Simulation summary

La4Y2O9 (P3m1); HSE06 (remark: doubtful); CBM effective mass 1.07 m_e
Ga₄PAsSb₂ (Pmm2, #25); r²SCAN; CBM effective mass 0.05 m_e
Cd₃ZnS₂Te₂ (Pmm2, #25); PBEsol; CBM effective mass 0.07 m_e
ZnGeN2 (I-42d); GLLB-SC; CBM effective mass 0.19 m_e
KLaGe2O6 (Imm2); r2SCAN+D3(BJ); CBM effective mass 0.21 m_e
InGa₂Al₃Sb₆ (indium gallium aluminum antimonide) (Pmm2, #25); PBEsol; CBM effective mass 0.04 m_e
ordered K₀.₄Na₀.₆H (C2/m, #12); r²SCAN; CBM effective mass 0.57 m_e
Mg₄SiGeO₈ (F4̄3m, #216); PBEsol; CBM effective mass 0.36 m_e
MgHg2Te3 (Cmc21); r²SCAN; CBM effective mass 0.07 m_e
Cs₂PbSeSO₈ (R3m, #160); TM; CBM effective mass 0.80 m_e
AcLaTl₂S₄ (actinium lanthanum thallium sulfide) (P2/m, #10); optB86b-vdW (remark: doubtful); CBM effective mass 0.87 m_e
ordered Mg₀.₄Zn₀.₆O (I4̄m2, #119); PBEsol; CBM effective mass 0.24 m_e
BaAu₂O₂ (barium gold oxide) (I4₁/amd, #141); r²SCAN; CBM effective mass 0.34 m_e
YAlN₂ (yttrium aluminum nitride) (P2/m, #10); r²SCAN; CBM effective mass 0.35 m_e
Fr₂CuAgS₄ (francium copper silver sulfide) (Amm2, #38); HISS; CBM effective mass 0.72 m_e
Al5P3AsSb (R3m); HSE06; CBM effective mass 0.33 m_e
Cs₂SnI₃Br (I4mm, #107); LDA; CBM effective mass 0.12 m_e
Ba4Sn3GeO12 (P1); PBEsol; CBM effective mass 0.46 m_e
HgPb₃STe₃ (R3m, #160); OFR2; CBM effective mass 0.43 m_e
Be₂Ge₂P₃Bi (C2, #5); HSE06; CBM effective mass 0.31 m_e
CaHfSe₃ (calcium hafnium selenide) (P1̄, #2); AM05 (remark: doubtful); CBM effective mass 0.30 m_e
vacancy-ordered double perovskite Cs₂TeI₆; r²SCAN; CBM effective mass 0.31 m_e
ordered Mg₀.₅Hg₀.₅S (Pmn2₁, #31); HISS; CBM effective mass 0.25 m_e
MgCd4SeTe4 (R3m); PBEsol; CBM effective mass 0.08 m_e
ordered Cs₂S₀.₅Se₀.₅ (R3̄m, #166); LDA; CBM effective mass 0.32 m_e
CaTa₂O₆ (calcium tantalum oxide) (C2/m, #12); vdW-DF2; CBM effective mass 1.33 m_e
LaLu₃S₈ (lanthanum lutetium sulfide) (P1, #1); r2SCAN+rVV10; CBM effective mass 0.45 m_e
KRb3Ge2As4 (Cm); AM05; CBM effective mass 0.17 m_e
Cd₂SrBr₆ (cadmium strontium bromide) (P6̄2m, #189); PBEsol; CBM effective mass 0.16 m_e
Cs2Mg2Si2O7 (P-31m); PBEsol; CBM effective mass 0.37 m_e
Ga2BAlN3As (Pm); LDA (remark: doubtful: the gap is so narrow that the bands may be inverted); CBM effective mass 0.23 m_e
InGaSSe₂ (Cc, #9); optB86b-vdW; CBM effective mass 0.22 m_e